r2SCAN meta-GGA gives a H–F defect pair (H_i–F_O) in monoclinic hafnium oxide (charge -2, on the O site with 4 Hf at 2.14 to 2.25 Å, atom: Hf with 1 H at 2.02 Å, 6 O at 2.06 to 2.33 Å and 1 F at 2.31 Å, 2.0 Å from the defect) a ground-state Bader charge of Hf of 2.44 e and a defect-induced change in the Bader charge on hafnium of -0.21 e.